Simulation summary

## BaCuTe2 [#119]
hybrid DFT (HSE06) results
remark: doubtful: it includes the strain energy of another functional's geometry
formation energy: -0.98 eV per atom

## ZnGeSb [P-3m1]
optPBE-vdW results
formation energy: 0.06 eV per atom

## 2H-AuAlO2 [P63/mmc]
MS0 results
formation energy: -2.04 eV per atom

## HfRuVSi2 [#119]
hybrid DFT (HSE06) results
remark: doubtful
formation energy: -0.72 eV per atom

## Mn2Co3Al [#65]
DFT (r2SCAN) results
formation energy: -0.29 eV per atom

## LiBSnO4 [#82]
RPA@r2SCAN results
formation energy: -2.18 eV per atom

## Ga3AlNAs3 [#38]
DFT (PBEsol) results
formation energy: -0.18 eV per atom

## Nb4InGeN2 [P-6m2]
TPSS results
remark: doubtful: it includes the strain energy of another functional's geometry
formation energy: -0.69 eV per atom

## SrScAgTe3 [Cmcm]
BLYP results
formation energy: -1.17 eV per atom

## BaLa2Co [#160]
rev-vdW-DF2 results
remark: doubtful: it includes the strain energy of another functional's geometry
formation energy: -0.06 eV per atom

## TaW2Si6 [#21]
DFT-LDA results
remark: doubtful: it includes the strain energy of another functional's geometry
formation energy: -0.43 eV per atom

## MgScNi [#63]
DFT (r2SCAN) results
formation energy: -0.25 eV per atom

## Re3Sn [#223]
DFT (PBEsol) results
formation energy: 0.67 eV per atom

## LiZn2InO4 [I-42m]
DFT (PBEsol) results
formation energy: -1.61 eV per atom

## Zn3Mg3Se5Te [#156]
DFT (r2SCAN) results
formation energy: -1.05 eV per atom

## MgZr2Sn [#123]
rMS-RPBEl results
formation energy: -0.35 eV per atom

## LiSr2AgO4 [P4/mmm]
DFT (PBEsol) results
formation energy: -1.89 eV per atom

## CaRhGa3 [#107]
DFT (PBEsol) results
formation energy: -0.55 eV per atom

## ordered Hf1.5Ti0.5CN [#65]
DFT (PBEsol) results
formation energy: -1.45 eV per atom

## BeOsSi [#107]
MACE-MPA-0 (machine-learned potential) results
formation energy: -0.49 eV per atom

## ordered SnS1.5Te0.5 [#156]
BEEF-vdW results
remark: doubtful: it relaxed to a cell whose proportions differ from the given one's by over 8%
formation energy: -0.30 eV per atom

## YMnPb [#194]
vdW-DF results
remark: doubtful: it includes the strain energy of another functional's geometry
formation energy: -0.09 eV per atom

## ordered Al0.25Sc0.25In0.5N [#12]
PET-OMat-S+D3(BJ) (machine-learned potential) results
formation energy: -0.71 eV per atom

## NaScCdH6 [P-6]
RPA@r2SCAN results
formation energy: -0.17 eV per atom

## SrPb3Ga4O10 [#1]
DFT (PBEsol) results
formation energy: -1.70 eV per atom

## KNa2Au3SbP [#160]
DFT (r2SCAN) results
formation energy: -0.50 eV per atom

## PdTe5 [P2/m]
hybrid DFT (HSE06) results
formation energy: -0.16 eV per atom

## MgAgInSi [#8]
MACE-MPA-0 (machine-learned potential) results
formation energy: 0.07 eV per atom

## ordered W0.5Mo1.5Nb [#65]
PET-OMat-S (machine-learned potential) results
formation energy: -0.05 eV per atom

## Au3Ag3Sn2 [#187]
SevenNet-l3i5 (machine-learned potential) results
formation energy: -0.04 eV per atom

## PtSi2 [#58]
TPSS results
formation energy: -0.40 eV per atom

## Sn2TeSe4S2 [#5]
HSE06+D3(BJ) results
formation energy: -0.31 eV per atom